{"formula": "reaction Ti(CH3CH(CH3)O)(NH3)* → Ti(CH3CH(CH3)O)* + NH3* on N/Ti-terminated TiN(100)", "xc": "optB88-vdW//rev-vdW-DF2", "remark": "this method puts whole depositions too far uphill", "reaction energy relative to isolated adsorbed species, without coadsorbate interactions [eV]": 0.37}